Calculated properties

diffusion Monte Carlo on cohesion (with LDA's fixed nodes, against r2SCAN) predicts that tetragonal Cs₅Se₂I [I4/mcm] has a diffusion Monte Carlo correction to the cohesive energy of 0.12 eV per atom. diffusion Monte Carlo on cohesion (with LDA's fixed nodes, against r2SCAN+rVV10) predicts that BrF5 [P21/c] has a diffusion Monte Carlo correction to the cohesive energy of -0.30 eV per atom. diffusion Monte Carlo on cohesion (with LDA's fixed nodes, against r2SCAN) predicts that Cs2SrTe2 [Ibam] has a diffusion Monte Carlo correction to the cohesive energy of 0.03 eV per atom. diffusion Monte Carlo on cohesion (with LDA's fixed nodes, against r2SCAN) gives chalcopyrite BeCN₂ [I-42d] a diffusion Monte Carlo correction to the cohesive energy of -0.07 eV per atom. diffusion Monte Carlo on cohesion (with LDA's fixed nodes, against r2SCAN+rVV10) gives monoclinic Mg₄B₃H₄O₆F [P2] a diffusion Monte Carlo correction to the cohesive energy of -0.04 eV per atom. diffusion Monte Carlo on cohesion (with LDA's fixed nodes, against r2SCAN) gives monoclinic Cd₂SrTe₂O₇ [C2] a diffusion Monte Carlo correction to the cohesive energy of -0.16 eV per atom. diffusion Monte Carlo on cohesion (with LDA's fixed nodes, against r2SCAN) predicts that rhombohedral magnesium hexafluorosilicate [R-3] has a diffusion Monte Carlo correction to the cohesive energy of 0.04 eV per atom. diffusion Monte Carlo on cohesion (with LDA's fixed nodes, against r2SCAN) gives tetragonal K₂CaZr(C₂O₄)₄·8H₂O [I-4] a diffusion Monte Carlo correction to the cohesive energy of -0.04 eV per atom.